compound  symmetry  case  method  result
WMoSeTe3  #156  tungsten-site bismuth, substitution level 1/4  rev-vdW-DF2  calculated ε(lowest unoccupied) − ε(highest occupied) 0.000 eV
ordered Sn0.2Ge0.7Si0.1  #8  -  SCAN  calculated ε(lowest unoccupied) − ε(highest occupied) 0.050 eV
HfSSe  #156  -  DFT (LDA)  calculated ε(lowest unoccupied) − ε(highest occupied) 0.079 eV
Ba2H6CoO6  #14  -  DFT-HSE06  calculated ε(lowest unoccupied) − ε(highest occupied) 4.635 eV; largest on-site spin moment 2.590 μB
Hg5Se2Te3  Cm  -  PBE+D3(BJ)  calculated ε(lowest unoccupied) − ε(highest occupied) 0.000 eV
ordered GaAs0.6Sb0.4  #8  -  PBE+D3  calculated ε(lowest unoccupied) − ε(highest occupied) 0.000 eV
In6AsSb5  #156  -  r²SCAN+D3(BJ)  calculated ε(lowest unoccupied) − ε(highest occupied) 0.000 eV
Mo2SSeTe2  P3m1  Fe substituting for Mo (next to 3 S and 3 Te), 1 in 8  rev-vdW-DF2  calculated ε(lowest unoccupied) − ε(highest occupied) 0.000 eV